Calculated properties

| Formula | Space group | System | Method | Result |
|---|---|---|---|---|
| In$_{4}$GaAs$_{5}$ | R3m, rhombohedral | - | DFT-r2SCAN | cell length a 4.261 Å; lattice parameter c 52.23 Å; density 5.482 g cm⁻³; mean nearest-neighbour distance 2.585 Å; minimum interatomic distance 2.456 Å |
| CuFeSb | - | (11-20)-oriented film, ~8 Å thick | DFT-PBEsol | cell length a 7.023 Å; cell parameter along the b axis 7.033 Å; mean nearest-neighbour distance 2.468 Å; z$_{max}$ − z$_{min}$ of the atomic positions 6.485 Å |
| Hg$_{3}$Zn$_{5}$S$_{6}$Se$_{2}$ | P3m1, trigonal | - | DFT-r2SCAN | cell length a 3.957 Å; lattice parameter c 26.61 Å |
| Hf2Mn3Ge | R-3m | - | DFT-PBEsol | cell length a 4.884 Å; lattice parameter c 12.24 Å |